{"compound": "alpha-quartz SiO2", "space_group": "P3221", "system": "B on Si's site next to interstitial Cu, charge +1, C1 symmetry, local vibrational mode: the 2nd highest of 3, mostly of atoms other than the defect's B, in a phonon gap", "method": "HSE06 at r2SCAN's lattice", "remark": "its lab check passed, but had no case like this", "harmonic wavenumber [cm-1]": 975}
{"compound": "β-Si3N4(0001) with 6.0 NH2 and 6.0 NH per nm²", "system": "band of the free N-H stretch of hydrogen-bonded NH2 bonded to Hf and Si (one mode per cell) at the reacting site after the step N-HfCl3* + NH3 → N-HfCl2(NH2)* + HCl (earlier: HfCl4 binds at N-H and loses Cl as HCl), 1.5 nm² cell", "method": "rev-vdW-DF2", "remark": "such values missed their lab check in r2SCAN+rVV10; the product may have lower forms", "harmonic wavenumber [cm-1]": 3337}
{"compound": "clean Si0.25Ge0.75(001)-2×1", "system": "band of the Si-H stretch of SiH bonded to two Cl and Si (one mode per cell) at the reacting site after the step SiH2Cl2(g) → SiHCl2* + H* (at the two atoms of one dimer (bare Si and bare Si)), 2.5 nm² cell", "method": "r2SCAN+rVV10", "remark": "the product may have lower forms", "harmonic wavenumber [cm-1]": 2212, "anharmonic wavenumber (Morse estimate) [cm-1]": 2132, "harmonic wavenumber with D in place of H [cm-1]": 1592}
{"compound": "hydroxylated (-111) surface of monoclinic HfO2 with 2.3 terminal OH/nm² and 2.3 bridging OH/nm²", "system": "band of the bend of OH bonded to two Hf (the higher in wavenumber of 2 such; 2 modes per cell) at the reacting site before the step O-H* + Hf(OMe)4 → O-Hf(OMe)3* + MeOH, 1.3 nm² supercell", "method": "rev-vdW-DF2", "remark": "such values missed their lab check in r2SCAN+rVV10", "harmonic wavenumber (intensity-weighted mean) [cm-1]": 1075}